compound & case & theory & remark & d_min(Ir–Ir) [Å] & largest bonded Ir–Ir distance [Å] & d(Ir–O_ads) [Å] & d(Ir–C_ads) [Å] \\
\hline
(111) surface of iridium with 25% of its fcc hollows occupied by oxygen in a 2×2 superstructure & surface Ir atom (bonded to 9 Ir, and to O and C of the adsorbate; 1.3 Å below the adsorbate-free surface's top heavy atom) beside reacted CoCp(CO)2 (split into C6H5CoO (on Ir) and CO (on Ir)), adsorption density 0.98 nm⁻² & r2SCAN+rVV10 & other products may be lower & 2.63 & 2.80 & 2.20 & 2.40 \\